DFT results

At the r2SCAN+rVV10 level, HF-dosed m-HfO₂(1̄11), initially clean, at an uptake of 3.1 HF nm⁻² (1.31 nm² cell) (remark: a rebuilt layer, which a real surface needn't reach; from a provisional projection) shows a mean ICOHP per F-Hf bond, added F with 1 Hf neighbors of -6.20 eV and a mean ICOBI per F–Hf bond, added F with 1 Hf neighbors of 0.70.